Within r²SCAN+rVV10, monoclinic NaCaAlTeO₆ (space group P2₁) is found to have a volumetric mass density of 4.94 g/cm^3, a signed distance to the hull of all other phases (positive above) of 14 meV per atom and an atomisation energy per atom of 5.05 eV/atom.
Within DFT-r2SCAN, tetragonal Ba₂Sr₂Hf₃Nb₄O₁₅ (space group P4/mbm) is found to have a magnetization M of 0.00 μB per atom.
Within DFT-r2SCAN, TiO2-II (space group Pbcn) is found to have an elongation of the Wulff shape of 1.07, a flatness of the crystal's equilibrium form of 1.09, a Wulff area ratio A_{hkl}/A_total for the dominant form of 54 %, an average surface energy γ_avg of the Wulff particle of 1.09 J/m2, a 5 nm particle formation energy of -3.230 eV/atom and a sphericity of the equilibrium crystal shape of 0.94. In experiments on TiO2 (rutile, P42/mnm), the mean surface energy is 2.2 J/m² (anhydrous surface).
MnHfO3 (space group R3c) was studied in HSE06, on the structure from r²SCAN+U, where its high-frequency dielectric constant equals 4.16.
hexagonal Sc₉Ti₁₁Si₁₂ (space group P6̄2m) was studied in DFT-r2SCAN, where its largest atomic magnetic moment equals 0.68 Bohr magnetons, its saturation magnetic polarisation J_s equals 0.15 T, its magnitude of the spin polarisation P at the Fermi energy equals 15 % and its energy change from FM to the most stable non-FM ordering equals 11 meV per magnetic atom.
Within r²SCAN+rVV10, tetragonal Na₄GeTe₄ (space group P4̄2₁c) is found to have a compression modulus of 20 GPa.
Within DFT-r2SCAN, trigonal Sc₂Hf₂Hg₂InB₈ (space group P3m1) is found to have a formation energy of -0.66 eV/atom.
an orthorhombic MgBeS₂(120) slab (space group Pna2₁) was studied in DFT-r2SCAN, where its γ_surf equals 0.59 J/m2.
a cubic ordered In₀.₁₂₅Ga₀.₈₇₅Sb(110) slab (space group F4̄3m) was studied in DFT-r2SCAN (remark: on the GaSb side of (110), next to Ga and Sb), where its dissociative chemisorption energy of H₂ with fragments on neighbouring sites at the r²SCAN level equals 0.51 eV.
The (100) surface of AgBiS2 (space group P4/mmm) was studied in r²SCAN+rVV10 (remark: perhaps lowered by a distortion), where its γ_surf equals 0.42 J/m2.
a CaCu5-type ThFe₅(112̄2) slab was studied in DFT-r2SCAN, where its work function φ equals 3.66 eV.
monoclinic Zr₂N₂Te (space group C2/c) was studied in DFT-r2SCAN, where its volumetric mass density equals 5.76 g/cm^3, its signed distance to the hull of all other phases (positive above) equals 15 meV per atom and its atomisation energy per atom equals 6.28 eV/atom.